cubic ScTiNi<sub>4</sub> intermetallic in F-43m, no. 216 by DFT-r2SCAN → states at the Fermi level 0.84 per eV per atom
tetragonal yttrium rhodium indium silicide Y<sub>2</sub>Rh<sub>5</sub>InSi<sub>2</sub> in P4/mbm, no. 127 by DFT-r2SCAN → states at the Fermi level 0.28 per eV per atom
orthorhombic Ti<sub>12</sub>NbSn<sub>3</sub> intermetallic in Pmmm, no. 47 by DFT-r2SCAN → states at the Fermi level 0.98 per eV per atom
rhombohedral Y<sub>3</sub>Co<sub>7</sub>Ni<sub>2</sub> intermetallic in R-3m, no. 166 by DFT-r2SCAN → states at the Fermi level 0.87 per eV per atom
PdInGa2 in Cmcm by DFT-r2SCAN → states at the Fermi level 0.25 per eV per atom
monoclinic Pd<sub>2</sub>Pt<sub>4</sub>Ag intermetallic in C2/m, no. 12 by DFT-r2SCAN → states at the Fermi level 1.39 per eV per atom
orthorhombic La<sub>2</sub>CuSn<sub>3</sub> intermetallic in Fmmm, no. 69 by DFT-r2SCAN → states at the Fermi level 0.36 per eV per atom
Au4 In2 La1 Mg1 in R-3m by DFT-r2SCAN → states at the Fermi level 0.36 per eV per atom
hexagonal LaPd<sub>2</sub>Sn intermetallic in P6<sub>3</sub>/mmc, no. 194 by DFT-r2SCAN → states at the Fermi level 0.60 per eV per atom
CaIr4P3 in P4/mmm by DFT-r2SCAN → states at the Fermi level 0.21 per eV per atom
tetragonal YSc<sub>2</sub>Rh<sub>3</sub> intermetallic in P4/mmm, no. 123 by DFT-r2SCAN → states at the Fermi level 0.35 per eV per atom
tetragonal Zr<sub>8</sub>Ta intermetallic in I4/mmm, no. 139 by DFT-r2SCAN → states at the Fermi level 1.44 per eV per atom
monoclinic Fe2 La2 N1 P2 in C2/m, no. 12 by DFT-r2SCAN → states at the Fermi level 0.46 per eV per atom
monoclinic Ca<sub>3</sub>Zn<sub>3</sub>Al intermetallic in C2/m, no. 12 by DFT-r2SCAN → states at the Fermi level 0.55 per eV per atom
tetragonal LaCuGa<sub>6</sub> intermetallic in P4/mmm, no. 123 by DFT-r2SCAN → states at the Fermi level 0.19 per eV per atom
rhombohedral V<sub>3</sub>Fe<sub>4</sub> intermetallic in R-3, no. 148 by DFT-r2SCAN → states at the Fermi level 0.64 per eV per atom
orthorhombic TiMnFe intermetallic in Imma, no. 74 by DFT-r2SCAN → states at the Fermi level 0.64 per eV per atom
Ca3Ag3Ga8 in Immm by DFT-r2SCAN → states at the Fermi level 0.26 per eV per atom
monoclinic Y<sub>2</sub>Pt<sub>2</sub>In<sub>3</sub> intermetallic in C2/m, no. 12 by DFT-r2SCAN → states at the Fermi level 0.71 per eV per atom
tetragonal B1 Fe1 La1 N1 in P4/nmm, no. 129 by DFT-r2SCAN → states at the Fermi level 0.29 per eV per atom
monoclinic O22 P6 V5 in P2<sub>1</sub>/c, no. 14 by r2SCAN+U → states at the Fermi level 0.26 per eV per atom
MoPdPt in Pnma by DFT-r2SCAN → states at the Fermi level 0.65 per eV per atom
tetragonal HfRuPtGa intermetallic in I-4m2, no. 119 by DFT-r2SCAN → states at the Fermi level 0.22 per eV per atom
tetragonal Sr<sub>2</sub>Pt<sub>3</sub>GaAl<sub>4</sub> intermetallic in P-4m2, no. 115 by DFT-r2SCAN → states at the Fermi level 0.48 per eV per atom